1. SnGe (space group P3m1), neutral Cu interstitial, 24-atom cell: PBEsol largest displacement of a host atom 0.051 Å
2. titanium vanadium oxide TiVO4 (space group Pc), neutral O_i, supercell size: 36 atoms: PBE largest displacement of a host atom 0.868 Å
3. magnesium zinc tin oxide MgZnSn2O6 (space group R3), neutral H_i, supercell size: 40 atoms: PBEsol largest displacement of a host atom 0.248 Å
4. ordered Ge0.3Si0.7 (space group R3m), neutral Cu_i, supercell size: 30 atoms: PBE largest displacement of a host atom 0.068 Å